Calculated properties

| Formula | Space group | Case | Theory | Remark | Formation enthalpy [eV] |
|---|---|---|---|---|---|
| ordered V7W0.5Mo0.5 | Cmmm | Vac_V[0] defect (site 5 of 6), supercell size: 32 atoms, reference: pure elements | OFR2 | doubtful: it includes the strain energy of another functional's geometry | 3.10 |
| C1 N2 Ti2 V1 | I4/mmm | Vac_V[0] defect, supercell size: 30 atoms, reference: pure elements | OFR2 | doubtful: it includes the strain energy of another functional's geometry | 3.50 |
| Ag12 Ba1 | C2/m | V_Ag[0] defect (site 1 of 3), 26-atom supercell, Ba-rich conditions | PET-OMAD-S (machine-learned potential) | - | 0.88 |
| Bi3 Ca9 N2 | P-3m1 | C_i[0] defect, supercell size: 28 atoms, reference: pure elements | HSE06 hybrid DFT | doubtful: it includes the strain energy of another functional's geometry | -0.70 |
| In2Ga5P6As | P1 | neutral Ga vacancy (site 1 of 5), 42-atom cell, from the pure elements | r2SCAN+rVV10 | doubtful | 4.53 |
| ordered Zr0.25Ti0.75Au | P4mm | V_Zr[0] defect, supercell size: 32 atoms, reference: pure elements | SevenNet-0 (machine-learned potential) | - | 1.70 |
| LaAu9Zn3 | P-1 | neutral Au interstitial, 26-atom cell, from the pure elements | PET-OMAD-S (machine-learned potential) | - | 1.53 |
| HfTi4C2N3 | C2/m | neutral N vacancy (next to 2 Hf and 4 Ti), 30-atom cell, from the pure elements | r2SCAN+SOC | doubtful: it includes the strain energy of another functional's geometry | 3.16 |
| Ag1 W3 | Pm-3m | V_W[0] defect, 32-atom supercell, W-rich conditions | PET-MAD-S 1.6 (machine-learned potential) | - | 1.68 |
| Cl1 Cs1 F6 | R-3 | H_i[0] defect, supercell size: 24 atoms, reference: pure elements | PBEsol+D3 | doubtful: it includes the strain energy of another functional's geometry | -1.78 |
| Ag5 Al1 | Pmmn | V_Ag[0] defect (site 1 of 3), 24-atom supercell, Al-rich conditions | DFT (PBEsol) | - | 0.89 |
| Al1 S1 Zr3 | Cmcm | Al_i[0] defect, supercell size: 30 atoms, reference: pure elements | HSE06 hybrid DFT | doubtful: it includes the strain energy of another functional's geometry | 2.17 |